Computed values

ScNi3PtAu [R3m] / HSE06 (remark: doubtful: the cell and its end members may not have kept one structure) / E_mix (ref. ScNi4Au and ScPt4Au, both F-43m) -50.40 meV atom⁻¹
ScNi2Pt2Au [Imm2] / r²SCAN+rVV10 (remark: doubtful: the cell and its end members may not have kept one structure) / E_mix (ref. ScNi4Au and ScPt4Au, both F-43m) -73.53 meV atom⁻¹